Simulation summary

- Gd1 Ni1 [Cmcm]: DFT-r2SCAN cohesive energy 4.65 eV per atom
- ZB gallium arsenide, r²SCAN-relaxed geometry: AFQMC cohesive energy 3.40 eV per atom [observed: cohesive energy 3.17 eV per atom (enthalpy of atomisation)]
- wurtzite magnesium telluride, using the r2SCAN-rVV10 relaxed structure: RPA cohesive energy 2.90 eV per atom [observed: MgTe (phase not stated): cohesive energy 132 kcal/mol, or 2.86 eV per atom (four-coordinate structure)]
- lutetium monosilicide [Cmcm]: DFT-r2SCAN cohesive energy 5.33 eV per atom
- osmium digermanide [C2/m]: DFT-r2SCAN cohesive energy 5.32 eV per atom
- CsCdInTe3 [C2/c]: DFT-r2SCAN cohesive energy 2.65 eV per atom
- C40 NbSi2 [P6222]: r2SCAN+rVV10 cohesive energy 6.03 eV per atom
- rhombohedral nickel subsulfide: r2SCAN+rVV10 cohesive energy 4.62 eV per atom [observed: cohesive energy 4.3 eV per atom]
- Ce1 Cl1 O4 W1 [Pc]: DFT-r2SCAN cohesive energy 6.33 eV per atom
- vacancy-ordered double perovskite Cs2SnBr6 [Fm-3m]: DFT-r2SCAN cohesive energy 2.85 eV per atom
- antifluorite Mg2Ge [Fm-3m]: r2SCAN+rVV10 cohesive energy 2.91 eV per atom
- strontianite (SrCO3) [Pnma], on the r2SCAN structure: RPA cohesive energy 5.67 eV per atom
- barium copper sulfur fluoride [P4/nmm]: r2SCAN+rVV10 cohesive energy 4.90 eV per atom
- Ba2 In1 Te5 Y1 [Cmc2$_1$]: DFT-r2SCAN cohesive energy 4.01 eV per atom
- NaYTe4O10 [P42/nbc]: DFT-r2SCAN cohesive energy 4.36 eV per atom
- Pb2V2O5(SeO3)2 [P-1]: r2SCAN+rVV10 cohesive energy 4.85 eV per atom
- rutile cobalt(II) fluoride: r2SCAN+rVV10 cohesive energy 4.51 eV per atom [observed: cohesive energy 4.37 eV per atom (heats of formation)]
- diaoyudaoite (sodium beta-alumina): r2SCAN+rVV10 cohesive energy 6.40 eV per atom
- CrB-type niobium monoboride [Cmcm]: DFT-r2SCAN cohesive energy 7.16 eV per atom
- europium(III) tungstate [C2/c]: r2SCAN+rVV10 cohesive energy 6.46 eV per atom
- pyrite-type ruthenium disulfide: DFT-r2SCAN cohesive energy 4.75 eV per atom [observed: cohesive energy 4.88 eV per atom]
- barium gadolinium niobate double perovskite [I4/m]: r2SCAN+rVV10 cohesive energy 6.67 eV per atom
- As2 Cd4 I3 [Pa$\bar{3}$]: r2SCAN+rVV10 cohesive energy 2.20 eV per atom
- S1 Se1 Zr1 [P3m1]: r2SCAN+rVV10 cohesive energy 5.60 eV per atom
- Mo1 O7 Se1 Zn2 [P2$_1$]: DFT-r2SCAN cohesive energy 4.44 eV per atom
- hexagonal vanadium disilicide: r2SCAN+rVV10 cohesive energy 5.35 eV per atom
- Ca1 O11 Ta4 [P6$_3$22]: DFT-r2SCAN cohesive energy 7.26 eV per atom
- Bi1 O12 Pb3 V3 [Cc]: r2SCAN+rVV10 cohesive energy 5.33 eV per atom
- eta-Ti$_4$Ni$_2$O: r2SCAN+rVV10 cohesive energy 5.79 eV per atom
- Bi2 O5 Sr2 [Pnma]: DFT-r2SCAN cohesive energy 4.61 eV per atom
- Ga3 Nb5 [I4/mcm], r²SCAN-relaxed geometry: RPA cohesive energy 5.78 eV per atom
- half-Heusler HfNiSn [F-43m]: r2SCAN+rVV10 cohesive energy 5.72 eV per atom